* SiH2I2 adsorbed on Si-terminated IrSi(011) (axes b < a < c) precovered with 8.3 I per nm², 1.57 nm² cell: rev-vdW-DF2 d_I–Si of the adsorbed species 2.46 Å, d_Si–H of the adsorbed species 1.49 Å
* SiH2I2 on CH3CH(CH3)O-covered C54 TiSi2(111) (Si-terminated, initially 4.4 CH3CH(CH3)O/nm²), 1.36 nm² of surface per periodic cell: rev-vdW-DF2 (remark: the surface itself rearranges; the layer rearranges into a lower form than its reference; an adsorbed state may be short-lived; the search may have missed a lower arrangement of the layer) d_I–Si of the adsorbed species 2.45 Å, d_Si–H of the adsorbed species 1.49 Å